Simulation summary

Compound  Symmetry  System  Theory  Lattice thermal conductivity within one 100 nm grain (a) [W/(m K)]  Lattice thermal conductivity within one 100 nm grain (b) [W/(m K)]  Lattice thermal conductivity within one 100 nm grain (c) [W/(m K)]
MgGa$_2$SnN$_4$  I$\bar{4}$2m, no. 121  at 600 K  r²SCAN  14  14  13
FeBO$_3$  Pnma, no. 62  at 300 K  r2SCAN+U  7.6  7.9  7.1
LiGaSe$_2$  Pna2$_1$, no. 33  at 300 K  r²SCAN  3.7  3.3  3.9
Ca$_2$ZrSi$_4$O$_{12}$  P2$_1$/m, no. 11  at 300 K  r²SCAN  1.7  1.7  1.8